WIn₂AsO₈ [Cmmm, No. 65] was studied in LDA, where its density of states within about 0.4 eV of the Fermi energy equals 0.115 states/eV per atom. Within r2SCAN+D3(BJ), PtSSe [P3m1, No. 156] (pressure: 4 GPa) is found to have a (V − V0)/V0 of -9.232 %.